DFT results

RPBE run on Sc solute at the Σ9 (221)[1-10] STGB in bcc Mo, solute coverage of 1.12 nm⁻² (remark: the same calculation in r2SCAN missed its lab check) finished: impurity segregation energy at its preferred segregation site, relative to its preferred site in bulk molybdenum (negative if bound) = -1.25 eV